DFT results

RPBE at r²SCAN's lattice predicts that Si on C's site next to interstitial H in C (space group Fd-3m) (charge -1, C3v symmetry) has a bond length r(H–Si) in the defect centre of 1.403 Å.
RPBE at r²SCAN's lattice gives H in an interstitial position paired with the O vacancy in hafnon (hafnium(IV) silicate) (charge -3, C1 symmetry) a bond length r(H–Si) in the defect centre of 1.729 Å.
PBEsol at r²SCAN's lattice predicts that Si on Hf's site next to interstitial H in HfZrO4 (space group Pc) (polar orthorhombic phase, Hf and Zr in alternate (001) planes, charge -1, C1 symmetry) has a bond length r(H–Si) in the defect centre of 1.424 Å.
DFT (r2SCAN) gives H in an interstitial position paired with a substitutional Sb atom in diamond cubic elemental silicon (charge 0, C3v symmetry) a length of the H–Si bond at the defect center in a supercell of 64 lattice sites with single-k-point sampling of 1.557 Å and a net μ_spin of 0 μ_B.
HSE06 at r²SCAN's lattice predicts that Si on As's site next to interstitial H in zinc-blende GaAs (space group F-43m) (charge 0, nearly C3v symmetry) has a length of the H–Si bond at the defect center in a supercell of 64 lattice sites with single-k-point sampling of 1.525 Å.
RPBE at r²SCAN's lattice predicts that S on C's site next to interstitial H in 4H-SiC (space group P63mc) (4H polytype, charge +1, Cs symmetry) has a minimum H-Si bond distance at the defect site of 1.518 Å.